First-principles data

| Crystal | Case | Functional | Remark | Maximum E$_{recoil}$ over all N atoms of the slab [eV] | Maximum E$_{recoil}$ over all H atoms of the slab [eV] | Maximum E$_{recoil}$ over all O atoms of the slab [eV] |
|---|---|---|---|---|---|---|
| β-Si3N4(0001) with 6.0 OH and 6.0 NH per nm² | one impact of a neutral 25 eV Ar atom, incident along the normal, on a line that passes 1.51 Å from H 1.1 Å above the top and 0.44 Å from H 0.5 Å above the top, slab at 0 K | r²SCAN molecular dynamics | one trajectory, not a mean | 7.57 | 2.25 | 0.90 |